Si dangling bond (backed by two C and one N) with P substituted for the Si, near the interface of nitrided SiO2 on 4H-SiC(11-20), 0.7 Å into the 4H-SiC from interface 2; HSE06 (remark: one site in one model; this method missed its lab check); isotropic P-31 hyperfine coupling of the atom with the most spin at charge state -1 478.4 MHz
single indium vacancy near the interface of fully strained In0.5Ga0.5As on (001)-oriented InP, 6.7 Å into the InP from interface 1, at a site bonded to 4 P; HSE06 (remark: one site in one model; this method missed its lab check); isotropic P-31 hyperfine coupling of the atom with the most spin at charge state -2 293.9 MHz